## atomic H on (CH3)3CN-precovered Mo(321) (3.0 (CH3)3CN/nm²), cell cross-section 1.67 nm^2
r2SCAN+rVV10//rev-vdW-DF2 results
remark: the same calculation in rev-vdW-DF2 missed its lab check on clean surfaces; the layer has a lower arrangement that the search missed; the search may have missed a lower arrangement of the layer
ΔE_form, H2(g) reference: -0.98 eV

## monoclinic HfO2, Nb_Hf–Mg_Hf complex, charge -2, spin 1/2, about C1 symmetry, nucleus: Hf with 7 O at 1.99 to 2.28 Å, 3.38 Å from the atom with the most spin
HSE06 results
remark: hardly checked against measurements for such a metal; the isotropic part lacks core polarization
hafnium-177 hyperfine interaction tensor eigenvalue closest to zero: 26.9 MHz
intermediate-magnitude principal value of the ¹⁷⁷Hf hyperfine tensor: 28.0 MHz
¹⁷⁷Hf principal hyperfine coupling constant (largest in magnitude): 29.4 MHz

## amorphous In-Ga-Zn oxide (In:Ga:Zn = 2:1:3), Zn atom (with a share of the trapped electrons; neighbours O at 1.94, 1.97 and 2.35 Å; nearest metal Ga at 2.39 Å; 3.24 Å from the defect) at an O vacancy holding one H (charge -1; as H on metal; the missing O was bonded to 1 In and 3 Zn; nearest metals Zn at 2.0 Å, Zn at 2.2 Å, In at 2.2 Å, Zn at 2.4 Å and Zn at 3.2 Å)
r2SCAN ΔSCF results
remark: not checked against measurements; a learned potential made the glass; it may ionize in a larger cell; metals trap two of the electrons, and in HSE06 such forms are almost never as stable as charge +1; without the cell's charged background, about 0.2 eV higher per unit of positive charge
XPS chemical shift ΔEb of the Zn 2p level relative to its mean in the defect-free film: -0.08 eV

## AlN [F-43m], Sb on N's site at the intrinsic stacking fault on (111), defect charge of 0
r2SCAN (VASP) results
remark: not checked against measurements; no larger than its uncertainty
change in the fault energy per 1% of sites (of the N sites, estimated for a dilute random solution): 0.3 mJ/m²

## cubic Sc2O3 [Ia-3], silver hopping between interstitial positions, path: the lowest for long-range travel, charge +1
PBEsol results
remark: not checked against measurements
activation energy for migration: 1.13 eV

## Pd at the coincidence interface of Rh(111) with O-terminated α-quartz SiO2(0001), most stable site, one solute atom per 0.81 nm², matched at 13:4 surface cells, rotated by 13.9°, SiO2 strained by -1.5% and -1.5%
r²SCAN results
remark: an idealized interface, with no sites tried inside the SiO2
shortest Pd-Rh distance from the solute: 2.69 Å
shortest Pd-O distance from the solute: 2.95 Å
shortest Pd-Si distance from the solute: 3.33 Å
q_Bader of the Pd solute: 0.01 e
magnetic moment of the Pd solute (Hirshfeld): 0.00 μB
Voronoi volume of the Pd solute: 16.4 Å³

## zinc-blende SiGe [F-43m], Mn_Si defect, an ordered alloy, charge -1, spin 2, about Cs symmetry, nucleus: Si with 4 Ge at 2.36 to 2.41 Å, 3.99 Å from the atom with the most spin, mean of 2 alike
HSE06 results
remark: may be spin-contaminated; the isotropic part lacks core polarization
²⁹Si a_iso: -5.54 MHz
silicon-29 dipolar hyperfine coupling constant (A∥ − A_iso)/2: -0.55 MHz

## amorphous Ga-Zn-O with Ga:Zn = 1:1, Ga atom (with a share of the trapped electrons; neighbours O at 1.83, 1.91 and 1.97 Å; nearest metal Zn at 2.34 Å; 4.07 Å from the defect) at interstitial H (charge -1; as a hydroxyl; nearest metals Zn at 2.2 Å, Zn at 2.3 Å, Zn at 2.4 Å, Zn at 2.5 Å and Zn at 2.8 Å)
HSE06 on r2SCAN geometries results
remark: such values missed their lab check; a learned potential made the glass; metals trap two of the electrons; includes a lasting rearrangement of the glass; the sign means little, as η is near 1
⁷¹Ga quadrupolar coupling constant C_Q: -31.4 MHz
EFG asymmetry parameter η: 0.94